Relaxed structures from a DFT study of the reaction C5H14NSi* → CH2* + C4H12NSi* at a full inhibitor layer of (dimethylamino)trimethylsilane (bound by SiMe3(NMe2) → SiC5H14N* + ½ H2; 2.0 per nm²) on bare Rh(111)

They can include metastable forms and reference structures, such as a clean host or a free molecule. Learned potentials proposed many of the starting structures, and made any amorphous part.

A slab (C10H28N2Rh64Si2, net moment 3.6 μB), relaxed in r2SCAN+rVV10 with the first 32 atoms held:
106
Lattice="10.7142 0 0 -5.3571 9.2788 0 0 0 27.5" pbc="T T F"
Rh 0 1.546 6
Rh 2.679 1.546 6
Rh 5.357 1.546 6
Rh 8.036 1.546 6
Rh -1.339 3.866 6
Rh 1.339 3.866 6
Rh 4.018 3.866 6
Rh 6.696 3.866 6
Rh -2.679 6.186 6
Rh 0 6.186 6
Rh 2.679 6.186 6
Rh 5.357 6.186 6
Rh -4.018 8.506 6
Rh -1.339 8.506 6
Rh 1.339 8.506 6
Rh 4.018 8.506 6
Rh 1.339 0.773 8.187
Rh 4.018 0.773 8.187
Rh 6.696 0.773 8.187
Rh 9.375 0.773 8.187
Rh 0 3.093 8.187
Rh 2.679 3.093 8.187
Rh 5.357 3.093 8.187
Rh 8.036 3.093 8.187
Rh -1.339 5.413 8.187
Rh 1.339 5.413 8.187
Rh 4.018 5.413 8.187
Rh 6.696 5.413 8.187
Rh -2.679 7.732 8.187
Rh 0 7.732 8.187
Rh 2.679 7.732 8.187
Rh 5.357 7.732 8.187
Rh 2.679 0.004 10.332
Rh 8.023 0.005 10.349
Rh 1.328 2.32 10.348
Rh 6.693 2.312 10.341
Rh 2.665 4.638 10.343
Rh 5.357 4.637 10.332
Rh -1.338 6.964 10.332
Rh 4.009 6.968 10.335
Rh 6.691 6.963 10.342
Rh -0.009 0.016 10.351
Rh 5.361 0.003 10.38
Rh 4.018 2.312 10.354
Rh 9.372 2.323 10.377
Rh -0.02 4.631 10.364
Rh 8.041 4.627 10.359
Rh 1.328 6.979 10.365
Rh 8.02 1.549 12.462
Rh 2.666 1.557 12.482
Rh 1.335 3.881 12.494
Rh 4.002 3.89 12.487
Rh 6.669 3.883 12.472
Rh -2.697 6.196 12.486
Rh -0.015 6.186 12.474
Rh 2.68 6.183 12.487
Rh 5.347 6.188 12.497
Rh -4.025 8.489 12.486
Rh -1.36 8.496 12.489
Rh 4.02 8.49 12.476
Rh 0.003 1.54 12.604
Rh 5.335 1.561 12.605
Rh -1.361 3.868 12.685
Rh 1.339 8.508 12.677
C 0.319 1.366 14.654
C 4.989 1.725 14.65
H 1.406 1.285 14.828
H 3.901 1.806 14.818
H 7.044 3.991 14.821
H 3.623 8.376 14.832
H 8.397 0.757 14.918
H 7.633 2.331 14.881
N -1.579 3.835 14.896
H 1.656 4.403 14.894
H -1.697 7.963 14.883
N 1.532 8.537 14.893
H -0.115 0.432 15.015
H 5.418 2.66 15.015
H -2.428 5.754 15.044
H 0.627 6.651 15.012
H -0.668 5.713 15.082
H 2.384 6.62 15.052
C 7.805 3.331 15.267
C 2.862 9.031 15.284
C -1.557 5.207 15.424
C 1.497 7.159 15.404
Si 5.504 0.234 15.606
Si -0.196 2.857 15.61
C 1.283 3.969 15.832
C -1.331 8.399 15.822
H 2.09 3.348 16.231
H -2.142 9.02 16.215
H 7.668 3.343 16.357
H 2.99 8.998 16.375
H 1.102 4.777 16.543
H -1.594 5.212 16.525
H 1.488 7.139 16.505
H -1.154 7.592 16.536
C 6.053 0.706 17.343
C -0.749 2.384 17.346
H 6.866 1.433 17.357
H 9.158 1.65 17.357
H 5.198 1.168 17.847
H 0.107 1.93 17.855
H -1.064 3.243 17.946
H 1.001 9.125 17.946
